DFT results

formula & symmetry & system & functional & work function [eV] \\
\hline
Pt5Si4 & P21/m & (011) surface & LDA & 5.14 \\